Calculated properties

non-crystalline In–Ga–Zn oxide with [In]:[Ga]:[Zn] = 2:3:1, In atom (bonded to 5 O; to 4 O without the defect; 2.53 Å from the defect) at interstitial H (charge -1; as a hydroxyl; nearest metals Zn at 2.4 Å, In at 2.5 Å, In at 2.5 Å, In at 2.6 Å and In at 2.9 Å) / HSE06 on r2SCAN geometries (remark: such values missed their lab check, which had only other elements; a learned potential made the glass; metals trap two of the electrons, and in HSE06 such forms are almost never as stable as charge +1; includes a lasting rearrangement of the glass) / quadrupole coupling C_Q of ¹¹⁵In 265 MHz
In-Ga-O in the amorphous phase (In:Ga at. ratio 1:2), In atom (bonded to 6 O; 2.59 Å from the defect) at interstitial H (charge +1; as a hydroxyl; nearest metals Ga at 2.5 Å, In at 2.6 Å, In at 2.6 Å, In at 2.9 Å and In at 2.9 Å) / LAK on r2SCAN geometries (remark: such values missed their lab check, which had only other elements; a learned potential made the glass; includes a lasting rearrangement of the glass; the sign means little, as η is near 1) / quadrupole coupling C_Q of ¹¹⁵In 205 MHz
non-crystalline In–Ga–Zn oxide with [In]:[Ga]:[Zn] = 4:2:3, In atom (bonded to 5 O; to 6 O without the defect; 2.34 Å from the defect) at an O vacancy (charge +2; the missing O was bonded to 2 In and 1 Ga; nearest metals In at 2.3 Å, In at 2.3 Å, Ga at 2.4 Å, Zn at 2.6 Å and Zn at 3.4 Å) / r2SCAN (remark: such values missed their lab check, which had only other elements; a learned potential made the glass) / quadrupole coupling C_Q of ¹¹⁵In 247 MHz / field-gradient asymmetry η 0.09
amorphous InGaZnO4 generated with a cooling rate of 3 K/ps, In atom (with a share of the trapped electrons; neighbours O at 2.17, 2.20 and 2.31 Å; nearest metal In at 3.01 Å; 1.66 Å from the defect) at an O vacancy (charge 0; the missing O was bonded to 3 In; nearest metals In at 1.7 Å, In at 2.1 Å, In at 2.4 Å, Ga at 2.9 Å and Ga at 3.5 Å) / HSE06 on r2SCAN geometries (remark: such values missed their lab check, which had only other elements; a learned potential made the glass) / quadrupole coupling C_Q of ¹¹⁵In -430 MHz / field-gradient asymmetry η 0.37
In-Zn-O in the amorphous phase (In:Zn at. ratio 5:1), In atom (bonded to 5 O; to 6 O without the defect; 2.50 Å from the defect) at an O vacancy holding one H (charge +1; as H on metal; the missing O was bonded to 4 In; nearest metals In at 2.2 Å, In at 2.3 Å, In at 2.5 Å, In at 2.7 Å and Zn at 2.9 Å) / HSE06 on r2SCAN geometries (remark: such values missed their lab check, which had only other elements; a learned potential made the glass; the sign means little, as η is near 1) / quadrupole coupling C_Q of ¹¹⁵In -249 MHz
non-crystalline In–Ga–Zn oxide with [In]:[Ga]:[Zn] = 5:1:6, In atom (bonded to 5 O and 1 H; to 6 O without the defect; 2.08 Å from the defect) at an O vacancy holding two H (charge 0; as two H on metals; the missing O was bonded to 3 In; nearest metals In at 2.0 Å, In at 2.4 Å, In at 2.5 Å, In at 2.6 Å and In at 3.1 Å) / HSE06 on r2SCAN geometries (remark: such values missed their lab check, which had only other elements; a learned potential made the glass; includes a lasting rearrangement of the glass) / quadrupole coupling C_Q of ¹¹⁵In 261 MHz
non-crystalline In–Ga–Zn oxide with [In]:[Ga]:[Zn] = 2:2:1, In atom (bonded to 5 O; 2.67 Å from the defect) at interstitial H (charge -1; as a hydroxyl; nearest metals Zn at 2.4 Å, In at 2.7 Å, In at 2.8 Å, Ga at 2.9 Å and In at 3.1 Å) / LAK on r2SCAN geometries (remark: such values missed their lab check, which had only other elements; a learned potential made the glass; metals trap two of the electrons, and in HSE06 such forms are almost never as stable as charge +1) / quadrupole coupling C_Q of ¹¹⁵In -262 MHz
non-crystalline In–Ga–Zn oxide with [In]:[Ga]:[Zn] = 3:1:2, In atom (bonded to 6 O at 2.07 to 2.25 Å), pristine structure from quench run 5 / r2SCAN (remark: such values missed their lab check, which had only other elements; a learned potential made the glass) / quadrupole coupling C_Q of ¹¹⁵In -203 MHz / field-gradient asymmetry η 0.19
non-crystalline In–Ga–Zn oxide with [In]:[Ga]:[Zn] = 4:1:1, In atom (with a share of the trapped electrons; neighbours O at 2.10, 2.16, 2.23 and 2.34 Å; nearest metal In at 2.74 Å; 4.59 Å from the defect) at interstitial H (charge -1; as a hydroxyl; nearest metals Ga at 2.5 Å, In at 2.6 Å, In at 2.7 Å, Ga at 2.8 Å and In at 3.1 Å) / HSE06 on r2SCAN geometries (remark: such values missed their lab check, which had only other elements; a learned potential made the glass; metals trap two of the electrons, and in HSE06 such forms are almost never as stable as charge +1; includes a lasting rearrangement of the glass; the sign means little, as η is near 1) / quadrupole coupling C_Q of ¹¹⁵In 279 MHz / field-gradient asymmetry η 0.99
amorphous In2O3, In atom (bonded to 5 O; 3.84 Å from the defect) at an O vacancy holding one H (charge +1; as H on metal; the missing O was bonded to 4 In; nearest metals In at 2.0 Å, In at 2.1 Å, In at 2.4 Å, In at 2.4 Å and In at 3.7 Å) / LAK on r2SCAN geometries (remark: such values missed their lab check, which had only other elements; a learned potential made the glass) / quadrupole coupling C_Q of ¹¹⁵In 181 MHz
amorphous In-Ga oxide (In:Ga = 3:1), In atom (bonded to 6 O; to 5 O without the defect; 3.67 Å from the defect) at interstitial H (charge -1; as H on metal; nearest metals In at 1.8 Å, In at 2.1 Å, In at 3.1 Å, In at 3.5 Å and In at 3.7 Å) / LAK on r2SCAN geometries (remark: such values missed their lab check, which had only other elements; a learned potential made the glass; usually not the lowest form at this charge) / quadrupole coupling C_Q of ¹¹⁵In 124 MHz
amorphous In-Ga oxide (In:Ga = 1:1), In atom (bonded to 6 O at 2.07 to 2.27 Å), defect-free, quenched sample 2 / r2SCAN (remark: such values missed their lab check, which had only other elements; a learned potential made the glass) / quadrupole coupling C_Q of ¹¹⁵In -196 MHz / field-gradient asymmetry η 0.62
non-crystalline In–Ga–Zn oxide with [In]:[Ga]:[Zn] = 2:1:3, In atom (bonded to 6 O; 2.88 Å from the defect) at interstitial H (charge -1; as a hydroxyl; nearest metals Zn at 2.5 Å, Zn at 2.6 Å, In at 2.7 Å, In at 2.9 Å and Zn at 2.9 Å) / HSE06 on r2SCAN geometries (remark: such values missed their lab check, which had only other elements; a learned potential made the glass; it may ionize in a larger cell; metals trap two of the electrons, and in HSE06 such forms are almost never as stable as charge +1) / quadrupole coupling C_Q of ¹¹⁵In 124 MHz
In-Zn-O in the amorphous phase (In:Zn at. ratio 1:1), In atom (bonded to 5 O; 2.83 Å from the defect) at interstitial H (charge -1; as H on metal; nearest metals Zn at 1.7 Å, Zn at 1.8 Å, In at 2.8 Å, Zn at 2.9 Å and Zn at 3.1 Å) / HSE06 on r2SCAN geometries (remark: such values missed their lab check, which had only other elements; a learned potential made the glass; usually not the lowest form at this charge; the sign means little, as η is near 1) / quadrupole coupling C_Q of ¹¹⁵In -182 MHz
In-Zn-O in the amorphous phase (In:Zn at. ratio 1:2), In atom (bonded to 5 O at 2.09 to 2.23 Å), pristine structure from quench run 2 / HSE06 on r2SCAN geometries (remark: such values missed their lab check, which had only other elements; a learned potential made the glass) / quadrupole coupling C_Q of ¹¹⁵In 204 MHz
amorphous In-Ga-Zn oxide (In:Ga:Zn = 1:1:2), In atom (bonded to 6 O; to 5 O without the defect; 2.55 Å from the defect) at an O vacancy (charge +2; the missing O was bonded to 2 In and 2 Zn; nearest metals Zn at 2.1 Å, In at 2.1 Å, In at 2.5 Å, Zn at 2.7 Å and Zn at 3.3 Å) / LAK on r2SCAN geometries (remark: such values missed their lab check, which had only other elements; a learned potential made the glass) / quadrupole coupling C_Q of ¹¹⁵In 220 MHz
amorphous In-Ga-Zn oxide (In:Ga:Zn = 1:1:4), In atom (bonded to 6 O; 3.76 Å from the defect) at an O vacancy holding one H (charge -1; as H on metal; the missing O was bonded to 1 In and 3 Zn; nearest metals Zn at 1.6 Å, Zn at 1.8 Å, In at 2.0 Å, Zn at 2.1 Å and Zn at 3.5 Å) / HSE06 on r2SCAN geometries (remark: such values missed their lab check, which had only other elements; a learned potential made the glass; it may ionize in a larger cell; metals trap two of the electrons, and in HSE06 such forms are almost never as stable as charge +1) / quadrupole coupling C_Q of ¹¹⁵In 192 MHz
non-crystalline In–Ga–Zn oxide with [In]:[Ga]:[Zn] = 3:1:1, In atom (bonded to 5 O at 2.10 to 2.20 Å), pristine structure from quench run 3 / r2SCAN (remark: such values missed their lab check, which had only other elements; a learned potential made the glass) / quadrupole coupling C_Q of ¹¹⁵In 334 MHz / field-gradient asymmetry η 0.40
non-crystalline In–Ga–Zn oxide with [In]:[Ga]:[Zn] = 2:1:2, In atom (neighbours O at 2.08, 2.13, 2.19, 2.26, 2.28 and 2.29 Å; nearest metal Ga at 3.00 Å; 3.1 Å from the defect) at interstitial H (charge +1; as a hydroxyl; nearest metals Ga at 2.3 Å, Ga at 2.3 Å, Zn at 2.7 Å, In at 2.8 Å and Zn at 3.0 Å) / HSE06 on r2SCAN geometries (remark: such values missed their lab check, which had only other elements; a learned potential made the glass) / quadrupole coupling C_Q of ¹¹⁵In 191 MHz / field-gradient asymmetry η 0.57
non-crystalline In–Ga–Zn oxide with [In]:[Ga]:[Zn] = 5:1:3, In atom (bonded to 6 O; 2.93 Å from the defect) at interstitial H (charge -1; as a hydroxyl; nearest metals Zn at 2.4 Å, In at 2.5 Å, In at 2.6 Å, In at 2.9 Å and In at 3.1 Å) / LAK on r2SCAN geometries (remark: such values missed their lab check, which had only other elements; a learned potential made the glass; it may ionize in a larger cell; metals trap two of the electrons, and in HSE06 such forms are almost never as stable as charge +1; includes a lasting rearrangement of the glass) / quadrupole coupling C_Q of ¹¹⁵In 115 MHz
non-crystalline In–Ga–Zn oxide with [In]:[Ga]:[Zn] = 2:1:1, In atom (bonded to 6 O; 2.69 Å from the defect) at interstitial H (charge -1; as a hydroxyl; nearest metals In at 2.6 Å, In at 2.7 Å, Zn at 2.8 Å, Ga at 2.8 Å and Zn at 3.2 Å) / HSE06 on r2SCAN geometries (remark: such values missed their lab check, which had only other elements; a learned potential made the glass; it may ionize in a larger cell; metals trap two of the electrons, and in HSE06 such forms are almost never as stable as charge +1) / quadrupole coupling C_Q of ¹¹⁵In 301 MHz
In-Ga-O in the amorphous phase (In:Ga at. ratio 2:1), In atom (bonded to 5 O at 2.03 to 2.45 Å), pristine structure from quench run 1 / r2SCAN with semicore states (remark: such values missed their lab check, which had only other elements; a learned potential made the glass) / quadrupole coupling C_Q of ¹¹⁵In 186 MHz
amorphous In-Zn oxide (In:Zn = 1:3), In atom (bonded to 5 O; 3.67 Å from the defect) at an O vacancy (charge +2; the missing O was bonded to 3 In and 1 Zn; nearest metals In at 2.0 Å, In at 2.2 Å, In at 2.6 Å, Zn at 2.8 Å and Zn at 2.9 Å) / HSE06 on r2SCAN geometries (remark: such values missed their lab check, which had only other elements; a learned potential made the glass; includes a lasting rearrangement of the glass) / quadrupole coupling C_Q of ¹¹⁵In 207 MHz
non-crystalline In–Ga–Zn oxide with [In]:[Ga]:[Zn] = 10:1:1, In atom (with a share of the trapped electrons; neighbours O at 2.21, 2.22, 2.22 and 2.29 Å; nearest metal Zn at 3.04 Å; 1.96 Å from the defect) at an O vacancy (charge 0; the missing O was bonded to 3 In; nearest metals In at 2.0 Å, In at 2.1 Å, In at 2.3 Å, In at 2.9 Å and Zn at 3.2 Å) / r2SCAN (remark: such values missed their lab check, which had only other elements; a learned potential made the glass; it may ionize in a larger cell) / quadrupole coupling C_Q of ¹¹⁵In 165 MHz / field-gradient asymmetry η 0.72